First-principles data

We ran DFT (PBEsol) on lithium hydride in Fm-3m, no. 225 (uniaxial [111] strain of +1.6%, laterally clamped) and found that its E_strain is 0.398 meV atom⁻¹ and its uniaxial stress (+ tensile, − compressive) is 1.619 GPa.